optB88-vdW//rev-vdW-DF2 predicts that *COH → *CO + *H over Ru(10-15) (remark: not checked against measurements) has a reaction energy (each species adsorbed separately) of -1.04 eV.